DFT results

LiCN4H2O in P-1, sheet, 2 layers
functional: mBEEF
E_vac − E_VBM: 6.24 eV

Sr₂SbBr, (001) surface slab, about 10 Å thick ({100} on the underlying cubic axes), with As for the outermost Sb
functional: MS-B86bl
E_vac − E_VBM: 3.33 eV